Simulation summary

compound & symmetry & system & method & remark & result & measured \\
\hline
SrIrP & P213 & neutral P vacancy, 24-atom cell & vdW-DF & - & density of states within about 0.4 eV of the Fermi level 0.420 states/eV per atom & - \\
Ag$_5$CuSn$_2$ & Pm & - & r²SCAN+D3(BJ) & - & density of states within about 0.4 eV of the Fermi level 0.256 states/eV per atom & - \\
Pd$_5$CdAs & P4/mmm & - & revPBE & - & density of states within about 0.4 eV of the Fermi level 0.383 states/eV per atom & - \\
Ni$_2$CuAl$_3$ & P4mm & neutral copper on the aluminum site (Cu$_{\mathrm{Al}}$) (next to 8 Al, 1 Cu and 5 Ni), calculated in a cell of 24 atoms & vdW-DF-cx & - & density of states within about 0.4 eV of the Fermi level 0.360 states/eV per atom & - \\
Hf$_3$NbN$_4$ & Pm$\bar{3}$m & neutral nitrogen vacancy (V$_{\mathrm{N}}$) (next to 4 Hf and 2 Nb), calculated in a cell of 32 atoms & PBE & - & density of states within about 0.4 eV of the Fermi level 0.351 states/eV per atom & - \\
Pt$_2$SSe$_2$Te & Pm & - & optB88-vdW & doubtful: it relaxed to a cell whose proportions differ from the given one's by over 8% & density of states within about 0.4 eV of the Fermi level 0.258 states/eV per atom; shear modulus (Hill average) 29.92 GPa; Young's modulus (Hill average) 74.85 GPa & - \\
L10 NiFe & P4/mmm & - & PBEsol & - & density of states within about 0.4 eV of the Fermi level 0.788 states/eV per atom; spin polarisation near the Fermi level -31.33 %; largest spin moment on one atom 2.564 μB & Fe0.5Ni0.5 (alloy, Fm-3m): ordered moment = 2.6 μB (for Fe, neutron diffraction and magnetometry) \\
WMoS3O & Amm2 & - & PBEsol & - & density of states within about 0.4 eV of the Fermi level 0.510 states/eV per atom & - \\
RuIr3O8 & Cmmm & Bi substituting for Ir (site 2 of 2), 1 in 6 & SCAN & - & density of states within about 0.4 eV of the Fermi level 0.473 states/eV per atom & - \\
NbWCo$_4$ & F$\bar{4}$3m & vanadium replacing tungsten, site fraction 1/4 & PBE & - & density of states within about 0.4 eV of the Fermi level 1.595 states/eV per atom; spin polarisation near the Fermi level -3.85 %; net spin moment of the cell 5.081 μB; largest spin moment on one atom 0.695 μB & - \\
Ta2Nb3N5 & P-6m2 & neutral B interstitial, 40-atom cell & PBEsol & - & density of states within about 0.4 eV of the Fermi level 0.172 states/eV per atom & - \\
Ti$_4$Si$_3$Ge & Fmmm & - & PBE & - & density of states within about 0.4 eV of the Fermi level 0.640 states/eV per atom & - \\
Nb$_2$TiC$_3$ & C2/m & - & PBE & - & density of states within about 0.4 eV of the Fermi level 0.333 states/eV per atom & - \\
Hf$_2$GeSiTe$_2$ & P$\bar{4}$m2 & vanadium replacing hafnium, site fraction 1/8 & PBE & - & density of states within about 0.4 eV of the Fermi level 0.285 states/eV per atom & - \\
Pt8Ge3Si5 & Cm & - & r²SCAN & - & density of states within about 0.4 eV of the Fermi level 0.240 states/eV per atom & - \\
HfTaSi$_4$ & F222 & - & PBE & - & density of states within about 0.4 eV of the Fermi level 0.248 states/eV per atom & - \\
CoCuAl$_3$ & P3m1 & gold replacing copper (Au$_{\mathrm{Cu}}$), site fraction 1/6 & PBEsol & - & density of states within about 0.4 eV of the Fermi level 0.312 states/eV per atom & - \\
HfSnTe₂Se₂ & - & nanosheet & LDA & - & density of states within about 0.4 eV of the Fermi level 0.312 states/eV per atom & - \\
TaNbRu$_6$ & P4/mmm & - & BLYP & - & density of states within about 0.4 eV of the Fermi level 1.060 states/eV per atom & - \\
W2GeSi3 & Fdd2 & Sn substituting for Si (next to 3 Ge, 2 Si and 5 W), 1 in 12 & PBE & - & density of states within about 0.4 eV of the Fermi level 0.171 states/eV per atom & - \\
CdGeP$_2$ (cadmium germanium diphosphide) & R3m & - & LDA & - & density of states within about 0.4 eV of the Fermi level 0.266 states/eV per atom & - \\
Nb$_4$Zn$_2$AgAl$_6$Si$_3$ & Pmm2 & - & PBEsol & - & density of states within about 0.4 eV of the Fermi level 0.359 states/eV per atom & - \\
TiMoAl6 & C2/m & Sn substituting for Al (next to 8 Al, 3 Mo and 1 Ti), 1 in 18 & MS2 & - & density of states within about 0.4 eV of the Fermi level 0.311 states/eV per atom & - \\
Rb & Im-3m & - & r²SCAN & - & density of states within about 0.4 eV of the Fermi level 0.846 states/eV per atom & - \\